DFT (r2SCAN) run on InNiLa2Sb4 [#115] finished: D(E) averaged from about 0.2 eV below to about 0.2 eV above EF = 0.240 states/eV per atom